r²SCAN gives lutetium monosulfide (10$\bar{1}$0) (P6$_3$/mmc) (15.7 Å film) a calculated bandgap of 0.00 eV.

MACE-MPA-0 (machine-learned potential) gives ZrSc3InGa (P3m1) a cell volume per atom of 21.8 A^3/atom.

GGA-PBE gives Al$_2$B$_2$P$_3$N (P3m1) an E$_f$ of -0.41 eV per atom.

GGA-PBEsol gives beta-tungsten diphosphide (010) (5.6 Å film) a surface energy per unit area of 1.66 J/m2.

GGA-PBE gives a (10$\bar{1}$0) slab of Sr$_2$MgH$_6$ (strontium magnesium hydride) (P$\bar{3}$m1) (18.7 Å film) (remark: doubtful: it includes the strain energy of another functional's geometry) a surface energy per unit area of 0.66 J/m2.

MACE-MPA-0 (machine-learned potential) gives a neutral missing Sn atom (VSn) in stannite-type copper iron tin selenide (32-atom cell, from the pure elements) a ΔE$_f$ of 1.54 eV.

r²SCAN predicts that the (11-20) surface of Y4AgHg2In (R-3m) (7.8 Å film) has a density of states within about 0.2 eV of the Fermi energy of 0.885 states/eV per atom.

In experiments on ZrO2 (tetragonal, P42/nmc), the smallest direct gap is 5.87 eV (film, nanostructure, 5 nm layers in Al2O3 nanolaminate, Al2O3 absorption subtracted, optical transmission and reflection). PBE0@PBE predicts that the (100) surface of ZrO2 (P42/nmc) (7.2 Å film) has a calculated minimum direct band gap of 6.120 eV.

PET-OMAD-S+D3(BJ) (machine-learned potential) gives a freestanding sheet of 2H-stannic sulfide (2 layers) a cleaving energy of 0.52 J/m2.

GGA-PBE gives AgP$_2$BiSe$_6$ (P2$_1$) a harmonic mean of the directional hole effective masses of 2.368 m₀.

PBE+D3(BJ) gives a Sb-for-Se substitution (SbSe) (site 2 of 3) in Mo$_2$Se$_3$Te (P3m1) (under -1.5% of biaxial strain in the (0001) plane, 1 in 27) a lattice parameter a of 3.281 Å, a c of 13.00 Å, a doped-site bond distance d$_{avg}$, averaged over the 3 nearest neighbours of 2.735 Å and a relative variation of the volume per atom of -0.306 %.

MACE-MPA-0 (machine-learned potential) predicts that yttrium orthoniobate (P2/c) has an incompressibility of 143 GPa.